DFT results

We ran r2SCAN ΔSCF on r2SCAN+rVV10 geometries on a surface Mo atom (bonded to 2 O and 10 Mo, and to O of the adsorbate; 1.1 Å below the adsorbate-free surface's top heavy atom) beside intact adsorbed tricarbonyl(1,3-cyclohexadiene)ruthenium on p(2×1)-O/Mo(110) (0.5 ML, threefold hollow) (surface concentration Γ = 0.89 nm⁻²) (remark: its lab check passed, but had no case like this; at best metastable, as a reacted form is lower) and found that its Mo 3d5/2 core-level binding energy relative to E<sub>F</sub> (calibrated against one experimental peak) is 228.34 eV, its Mo 3d5/2 chemical shift referenced to the substrate's own Mo 3d5/2 line is 0.45 eV, its Mo 3d5/2 initial-state shift vs. the substrate line is 0.56 eV and its final-state contribution to the Mo 3d5/2 core-level shift relative to the substrate peak is -0.11 eV.